First-principles data

Compound & Symmetry & System & Functional & Remark & Result \\
\hline
anatase-phase TiO2 in which 4 Zn and 8 Sb replace Ti atoms in a cell of 12 formula units & - & most stable configuration found, fully relaxed cell & PBEsol & the same calculation in r2SCAN+rVV10 missed its lab check; these methods wrongly put other TiO2 phases below rutile & E − E_rutile 301.8 meV per formula unit \\
alpha-quartz GeO2 & P3121 & Hf-on-Ge substitution (Hf_Ge), total magnetic moment 1 μB for q = +1 and 0 μB for q = 0 & HSE06 & from an extrapolated curve; such values missed their lab check & ΔE_rel at q = +1, initial geometry q = 0 0.97 eV; Huang–Rhys factor in charge state +1, starting from the geometry of charge state 0 30 \\
an O vacancy near the interface of orthorhombic HfO2(100) on amorphous Al2O3 & - & 4.6 Å into the orthorhombic HfO2 from interface 2, at a site bonded to 3 Hf & HSE06 & one site in one model & total spin magnetic moment (q = 0) 0.00 Bohr magnetons; shortest distance between Hf atoms on opposite sides of the vacancy, charge state 0 3.43 angstrom \\
A-type La2O3 & - & Fe-on-La substitution (Fe_La), charge +2, spin 7/2, about Cs symmetry, nucleus: O with 1 Fe at 1.91 Å and 3 La at 2.36 to 2.43 Å, 1.91 Å from the atom with the most spin & PBEsol on HSE06 geometries & not a gapped ground state in this method & a_iso(¹⁷O) -7.43 MHz; anisotropic part b of the ¹⁷O hyperfine interaction (A∥ = a_iso + 2b) -1.58 MHz; eQV_zz/h at the ¹⁷O nucleus -1.90 MHz; Voronoi spin population of the atom 0.239 electrons \\
cluster of 4 Rh atoms on the bare RuO2(110) surface & - & lowest-energy geometry found, no chemical reaction with the support & RPBE & the same calculation in r2SCAN+rVV10 missed its lab check; the intact adatom is only metastable; the slab's magnetism may be an artefact; its magnetic state differs between methods & cluster binding energy per atom vs. separated adatoms on the surface (positive = bound) 1.05 eV; single-atom removal energy, referenced to an isolated adatom on the surface 1.80 eV \\
Si-Si oxidation in SiH(SiH3)F-SiH3 (Si cluster model) by aqueous H2O2 + HF & - & stepwise oxidation mechanism, with 3 additional explicit waters, etchant as a preformed complex at 1 M & ωB97M-V/SMD//B3LYP-D4 & this method missed its lab check; a structure keeps a stray imaginary mode & relative electronic energy of the pre-reactive complex (separated reactants set to zero) -26.6 kJ/mol \\
slab model of the orthorhombic Pca21 ZrO2 (010) surface (free-standing, 6 cation layers) & - & polar c axis, 2×1 lateral cell of 54 Å², no passivation, 1 substitutional Si on Zr in the central layers & r2SCAN+rVV10 & not checked against measurements & mean Δ bond vector, doped vs undoped, cation layer 1 from the surface, symmetrized over both faces 0.12 angstrom; mean Δ bond vector, doped vs undoped, cation layer 2 from the surface, symmetrized over both faces 0.24 angstrom; mean Δ bond vector, doped vs undoped, cation layer 3 from the surface, symmetrized over both faces 0.45 angstrom \\
Pb-doped Σ3 (111)[1-10] symmetric tilt grain boundary of fcc Cu & - & one solute per 0.66 nm² of boundary area & r²SCAN & not checked against measurements & surface segregation energy from a substitutional site in bulk Cu, solute at its most stable site on either fracture surface (negative if bound) -2.38 eV \\
CdTe & F-43m & tellurium vacancy in the cadmium core of the 30° Shockley partial, Burgers vector 1/6⟨112⟩, line along ⟨110⟩, glide plane (111), core structure: glide set, unreconstructed, one defect per 18.5 Å of line & HSE06 on r2SCAN geometries & the same calculation in r2SCAN missed its lab check in Si & binding energy to the dislocation (positive = attractive) for a mid-gap Fermi level, charge state 0 at the core and +2 in the bulk -0.06 eV; binding energy to the dislocation in charge state +2 (positive = attractive) -0.38 eV; binding energy to the dislocation in charge state 0 (positive = attractive) 0.67 eV \\
monoclinic P21/c Hf0.5Zr0.5O2 co-doped with Mg (3.12%) and Ta (6.25%) on the cation sublattice & - & fully relaxed Zr15Hf14Ta2MgO64 supercell, one special quasi-random structure & r2SCAN+rVV10 & not checked against measurements & ΔE relative to the polar Pca2_1 phase -38.2 meV per formula unit \\
aqueous-phase reaction between H2O and Ge(OH)3(NHGeF3) forming Ge(OH)3(NH2) and GeF3(OH) & - & purely implicit solvation in pure water, undissociated molecules at 1 M & ωB97M-V/SMD//B3LYP-D4 & checked against only a few measurements & change in Gibbs energy on reaction at 25 °C -6.6 kJ/mol; Δ_rE (electronic) 9.1 kJ/mol \\
the aqueous cleavage of the Si-H bond of SiF3-H by HF with H3O⁺ & - & 3 further explicit waters, etchant at 1 mol/L, its parts already together, associative path & ωB97M-V/C-PCM//B3LYP-D4 & this method missed its lab check & Gibbs energy change ΔG for forming the prereaction complex from the separated reactants at 25 °C 35.6 kJ/mol; Gibbs energy of the first transition state relative to the separated reactants (Si-F forms, Si-O forms and H transfer, 25 °C) 84.3 kJ/mol; ΔG_IM relative to the sum of the isolated reactants (adduct intermediate, T = 25 °C) 76.4 kJ/mol; G_rel of the second TS (Si–H bond rupture with H transfer, 25 °C, zero at the isolated reactants) 94.0 kJ/mol; relative Gibbs energy of the post-reaction complex (25 °C, separated reactants as zero) -41.8 kJ/mol \\
cubic-phase TaN (100) surface, bare before adsorption, with 7.8 × 10¹⁴ H atoms/cm² adsorbed & - & removal of one surface atom as TaH(g), 0.77 nm² surface cell & rev-vdW-DF2//r2SCAN+rVV10 & not checked against measurements; a rebuilt layer, which a real surface needn't reach; an upper bound; r2SCAN+rVV10's magnetism here may be an artefact; the starting surface has a lower form & energy required for removal at the least strongly held site found, any ligands being taken from the surface 8.88 eV \\
clean GaAs(001)-β2(2×4) & - & reaction PH2C(CH3)3(g) → PHC(CH3)3* + H* (dissociative adsorption) at the two atoms of one dimer (bare As and bare As), the dimer is a top one, 2.55 nm² cell & transition-state theory on rev-vdW-DF2//r2SCAN+rVV10 & r2SCAN+rVV10 missed its lab check on barriers; the adsorbed state is at another site & lg(k/s⁻¹), adsorbed state → TS, at 400 °C 1.0; lg(k/s⁻¹), adsorbed state → TS, at 550 °C 3.2; lg(k/s⁻¹), adsorbed state → TS, at 700 °C 4.6 \\
GaEt3 adsorbed on bare In0.5Ga0.5As(110) & - & associative (non-dissociative) adsorption at 0.69 nm⁻² & RPBE-D3//r2SCAN+rVV10 & the same calculation in r2SCAN+rVV10 missed its lab check; the alloy is an ordered stand-in & ΔE_ads (negative means binding) -1.04 eV \\
aqueous species Mo(C3H2O4)(H2O)4⁺ & - & octahedral, quartet, ligand bound by 2 carboxyl O; ligand, in any protonation state: malonate & ωB97M-V/SMD//B3LYP-D4 with no outer waters & - & Wiberg bond order between molybdenum and the coordinated carboxyl oxygen 0.51; minimum Mo–water Wiberg bond order 0.31; maximum molybdenum–water bond order (Wiberg) 0.35 \\
(110) facet of MgF2 & - & ligand transfer F* + SnCl4 → Cl* + SnFCl3, which hands Cl to a top Mg atom (originally bonded to 5 F), 1.58 nm² surface cell & transition-state theory on ωB97M-V//r2SCAN+rVV10 & r2SCAN+rVV10 missed its lab check on barriers; a higher saddle may lie on the way; a lower path may exist; the products lie above the transition state; the saddle may be that of another motion & log10 of the reaction rate per free site (s⁻¹) from the gas at 1 Torr and 350 °C 4.3; log10 of the rate coefficient in s⁻¹ for crossing the activation barrier from the adsorbed state, 150 °C 4.4; log10 of the rate coefficient in s⁻¹ for crossing the activation barrier from the adsorbed state, 250 °C 5.9; log10 of the rate coefficient in s⁻¹ for crossing the activation barrier from the adsorbed state, 350 °C 6.9 \\
4H-SiC & P63mc & Ti on Si's site next to interstitial O, 4H polytype, charge -1, spin 1/2, on the quasi-cubic site of Si, about Cs symmetry, nucleus: Si with 4 C at 1.87 to 1.89 Å, 5.21 Å from the atom with the most spin & HSE06 & this charge is never the stable one; sensitive to the k-mesh; rough, as it's sensitive to the k-mesh; the isotropic part lacks core polarization & isotropic hyperfine constant a(²⁹Si) -11.3 MHz; ²⁹Si anisotropic hyperfine parameter b (with A∥ = a + 2b) -0.63 MHz \\
V_S + O near the interface of amorphous HfO2 on single-layer WS2 & - & 1L-WS2 side of interface 1, defect-interface separation 1.5 Å & HISS & one site in one model; not checked against measurements & E_b(O) at constant q = 0 (vs. free O atom, E_b > 0 means bound) 6.97 eV; passivation energy relative to a free O atom (positive for binding), E_F at the valence-band edge of monolayer WS2 6.97 eV; O binding energy vs. the free atom, positive when bound, E_F at the 1L-WS2 mid-gap 6.97 eV; ΔE_b (positive if bound) vs. a free O atom, E_F = E_c of monolayer WS2 6.30 eV \\
fluorinated monoclinic HfO2(001), with 7.6 bridging F per nm², then modified (added HF: 0.9 per nm²) & - & recoil ejection of HfF from the surface, kick along the outward normal to the group HfF as a whole, which has 4 Hf-O and 2 Hf-F bonds to the surface and whose Hf lies 1.74 Å below the highest atom, 1.06 nm² cell at 0 K, one trajectory after a recoil of 14.12 eV & r2SCAN molecular dynamics & may be off, as the trajectory didn't conserve energy well & ΔE_pot at 14.8 fs 1.24 eV; ΔE_pot at 29.8 fs 2.41 eV; ΔE_pot at 46.3 fs 3.90 eV; ΔE_pot at 64.3 fs 5.87 eV; ΔE_pot at 88.3 fs 7.20 eV; ΔE_pot at 119.8 fs 8.28 eV \\
dissociation of adsorbed CH3CH2I into adsorbed CH3CHI and H on F-precovered Rh(111) (9.9 F atoms per nm²) & - & surface cell area 1.01 nm² & RPBE//rev-vdW-DF2 & not checked against measurements; an adsorbed state may be short-lived & ΔE_rxn (species adsorbed separately) 0.81 eV \\
single Ni adatom at a type-A step edge (square microfacet) of Ti(0001) & - & - & PBEsol & the same calculation in r2SCAN+rVV10 missed its lab check on metal adatoms & ΔE_ads at the bottom of the step, from the free atom (negative for exothermic adsorption) -6.111 eV \\
Ag(111) (clean surface) & - & ordered monolayer of the amine C4H11N (R-NH2 → RNH2*, R = butyl) & rev-vdW-DF2 & not checked against measurements; a small difference, which magnifies errors; at one density or more, not every molecule is bonded to the surface & ΔE per added molecule (3.97 → 4.63 molecules/nm², ΔE < 0 favorable) 0.0 eV; ΔE per added molecule (4.63 → 5.56 molecules/nm², ΔE < 0 favorable) -1.4 eV \\
the reaction CH3CH2I* → CH3CHI* + H* on Ru(0001) precovered with 0.6 cymene per nm² & - & 1.59 nm² cell, cymene: p-cymene & r2SCAN+rVV10//rev-vdW-DF2 & the same calculation in rev-vdW-DF2 missed its lab check on clean surfaces' barriers; only an estimate, as no saddle converged; further bonds break past the saddle; the top lies below the separated reactants or products & activation energy from the adsorbed reactant 0.39 eV; reverse activation barrier from the separately adsorbed products -1.13 eV \\